{"compound": "thermal ALD of Ru on Ru(0001) from Ru(hfac)2(CO)2, then CH3CH2I, then H2", "system": "doses: 10 Pa for 2 s then 100 Pa for 10 s then 100 Pa for 10 s, with 5 s purges, hfac: hexafluoroacetylacetonate", "method": "a mean-field microkinetic model on optB88-vdW//rev-vdW-DF2 (worse than guessing on published processes)", "remark": "this model missed its lab check; the model has no sink for the precursor's carbon, so any that stays limits growth; no growth of Ru, with solid C favoured; that may be false, as this functional puts deposition too far uphill", "net Ru deposition per ALD cycle at 100 °C [atoms/nm²]": 0.041}
{"compound": "thermal ALD of RuSi on Ru/Si-terminated CsCl-type RuSi(110) from Ru(dmbd)(CO)3, then SiCl4, then H2", "system": "doses: 10 Pa for 2 s then 100 Pa for 10 s then 100 Pa for 10 s, with 5 s purges, dmbd: 2,3-dimethylbutadiene", "method": "a mean-field microkinetic model on optB88-vdW//rev-vdW-DF2 (worse than guessing on published processes)", "remark": "this model missed its lab check; growth from the precursor alone may be false; the model has no sink for the precursor's carbon, so any that stays limits growth; some by-products' volatility is assumed; no growth of RuSi; that may be false, as this functional puts deposition too far uphill", "net Ru deposition per ALD cycle at 100 °C [atoms/nm²]": 0.00, "net Si deposition per ALD cycle at 100 °C [atoms/nm²]": 0.024}